Calculated properties

hexagonal diamond (carbon), (0001)-oriented surface, 18.7 Å film, hydrogen-capped; LAK; electron affinity 0.52 eV
diamond cubic silicon, substitutional P, 1 in 32; SevenNet-l3i5 (machine-learned potential); substitution energy 0.30 eV
InSn (P6_3/mmc, No. 194), (10-10)-oriented surface, 15.9 Å film; PBE; surface energy 0.40 J/m²
Li3SbO4 (I4/mmm); HSE06@PBE; computed smallest direct gap 4.047 eV
Co3Ru (Pm-3m, No. 221); PBE; elastic Debye temperature 505.3 K
Na2LiSbO4 (P-6m2, No. 187), (11-20)-oriented surface, 5.4 Å film; PBEsol; work function 4.12 eV
ordered Ta0.5Nb0.5Al3 (Cmmm, No. 65), neutral Nb on the Ta site, 32-atom cell; r2SCAN; density of states within about 0.4 eV of the Fermi level 0.135 states/eV per atom
VW3 (Cmmm); r2SCAN; density of states within about 0.2 eV of the Fermi level 0.461 states/eV per atom; mean Fermi velocity 6.089 10⁵ m/s